First-principles data

Compound & Space group & Functional & Result \\
\hline
SrAu2ZnAl & I-4m2 & DFT (r2SCAN) & unsigned quadrupole coupling constant (QCC) of Au 124 MHz; Au NQR frequency ν_NQR (highest line) 63.3 MHz \\
Cu2HgGeTe3S & Cm & r²SCAN+rVV10 & unsigned quadrupole coupling constant (QCC) of Hg 80.5 MHz; Hg NQR frequency ν_NQR (highest line) 44.6 MHz; EFG asymmetry parameter η at the Ge site 0.19 \\
MgRh2IrB & P4/mmm & DFT (r2SCAN) & unsigned quadrupole coupling constant (QCC) of B 0.336 MHz; B NQR frequency ν_NQR (highest line) 0.168 MHz \\
Eu2Au6Al3 & R-3c & DFT (r2SCAN) & unsigned quadrupole coupling constant (QCC) of Au 263 MHz; Au NQR frequency ν_NQR (highest line) 141 MHz \\
LiTl2HgBr5 & Cmc21 & r²SCAN+rVV10 & unsigned quadrupole coupling constant (QCC) of Hg 117 MHz; Hg NQR frequency ν_NQR (highest line) 61.8 MHz \\
CaMn2AsO4 & C2 & r²SCAN+U & unsigned quadrupole coupling constant (QCC) of As 184 MHz; As NQR frequency ν_NQR (highest line) 96.8 MHz \\
ScMg2ZrAg2Au2 & P-4m2 & DFT (r2SCAN) & unsigned quadrupole coupling constant (QCC) of Au 34.0 MHz; Au NQR frequency ν_NQR (highest line) 17.7 MHz \\
Gd3Au3Bi4 & I-43d & r²SCAN+rVV10 & unsigned quadrupole coupling constant (QCC) of Au 1.63 MHz; Au NQR frequency ν_NQR (highest line) 0.835 MHz \\
Ti2AuGa & P4/mmm & DFT (r2SCAN) & unsigned quadrupole coupling constant (QCC) of Au 232 MHz; Au NQR frequency ν_NQR (highest line) 116 MHz \\
ZrIrPdCu & Pmmm & DFT (r2SCAN) & unsigned quadrupole coupling constant (QCC) of Ir 422 MHz; Ir NQR frequency ν_NQR (highest line) 221 MHz \\
Pt3Cu2Au & Fddd & DFT (r2SCAN) & unsigned quadrupole coupling constant (QCC) of Au 104 MHz; Au NQR frequency ν_NQR (highest line) 58.8 MHz \\
Ti3MoIr & Cmcm & DFT (r2SCAN) & unsigned quadrupole coupling constant (QCC) of Ir 53.4 MHz; Ir NQR frequency ν_NQR (highest line) 27.1 MHz \\
HfAu2Zn & P4/mmm & DFT (r2SCAN) & unsigned quadrupole coupling constant (QCC) of Au 112 MHz; Au NQR frequency ν_NQR (highest line) 55.9 MHz \\
BaIr3Si2 & P6/mmm & DFT (r2SCAN) & unsigned quadrupole coupling constant (QCC) of Ir 119 MHz; Ir NQR frequency ν_NQR (highest line) 61.3 MHz \\
Nb2Ni9Au & P4/mmm & DFT (r2SCAN) & unsigned quadrupole coupling constant (QCC) of Au 20.3 MHz; Au NQR frequency ν_NQR (highest line) 10.1 MHz \\
PdAuIn2 & P-3m1 & DFT (r2SCAN) & unsigned quadrupole coupling constant (QCC) of Au 437 MHz; Au NQR frequency ν_NQR (highest line) 219 MHz \\
CaIrSb & Pnma & DFT (r2SCAN) & unsigned quadrupole coupling constant (QCC) of Ir 368 MHz; Ir NQR frequency ν_NQR (highest line) 185 MHz \\
Zr4IrAl & I422 & DFT (r2SCAN) & unsigned quadrupole coupling constant (QCC) of Ir 192 MHz; Ir NQR frequency ν_NQR (highest line) 96.0 MHz \\
Y5RuAu2 & Pbam & DFT (r2SCAN) & unsigned quadrupole coupling constant (QCC) of Au 330 MHz; Au NQR frequency ν_NQR (highest line) 170 MHz \\
RbAuZrTe3 & P21/m & r²SCAN+rVV10 & unsigned quadrupole coupling constant (QCC) of Au 66.5 MHz; Au NQR frequency ν_NQR (highest line) 34.7 MHz \\
C5H9AuBr3N & Pnma & r²SCAN+rVV10 & unsigned quadrupole coupling constant (QCC) of Au 285 MHz; Au NQR frequency ν_NQR (highest line) 147 MHz \\
ZrAuB & Cmcm & DFT (r2SCAN) & unsigned quadrupole coupling constant (QCC) of Au 119 MHz; Au NQR frequency ν_NQR (highest line) 60.3 MHz; EFG asymmetry parameter η at the B site 0.15 \\
Sc5IrAu2 & Pbam & DFT (r2SCAN) & unsigned quadrupole coupling constant (QCC) of Au 400 MHz; Au NQR frequency ν_NQR (highest line) 215 MHz \\
Pd2PtCu2Au2 & C2/m & DFT (r2SCAN) & unsigned quadrupole coupling constant (QCC) of Au 68.5 MHz; Au NQR frequency ν_NQR (highest line) 36.7 MHz \\
CrCoIr2 & Pmm2 & DFT (r2SCAN) & unsigned quadrupole coupling constant (QCC) of Co 2.26 MHz; Co NQR frequency ν_NQR (highest line) 0.449 MHz \\
ZrIrGa & Pnma & DFT (r2SCAN) & unsigned quadrupole coupling constant (QCC) of Ir 478 MHz; Ir NQR frequency ν_NQR (highest line) 256 MHz \\
Cs3KAu2Sb2 & Pm & r²SCAN+rVV10 & unsigned quadrupole coupling constant (QCC) of Au 682 MHz; Au NQR frequency ν_NQR (highest line) 342 MHz \\
KHgMnBr5 & C2/c & r²SCAN+U+rVV10 & unsigned quadrupole coupling constant (QCC) of Hg 180 MHz; Hg NQR frequency ν_NQR (highest line) 92.5 MHz \\
Ba4Os6O18Cl & I23 & DFT (r2SCAN) & unsigned quadrupole coupling constant (QCC) of Os 228 MHz; Os NQR frequency ν_NQR (highest line) 114 MHz \\
BaIr2PdGa4 & R-3m & DFT (r2SCAN) & unsigned quadrupole coupling constant (QCC) of Ir 39.9 MHz; Ir NQR frequency ν_NQR (highest line) 20.0 MHz \\
CaIrZn & C2/m & DFT (r2SCAN) & unsigned quadrupole coupling constant (QCC) of Ir 66.3 MHz; Ir NQR frequency ν_NQR (highest line) 36.9 MHz \\
Nb2Au & I4/mmm & DFT (r2SCAN) & unsigned quadrupole coupling constant (QCC) of Au 286 MHz; Au NQR frequency ν_NQR (highest line) 143 MHz \\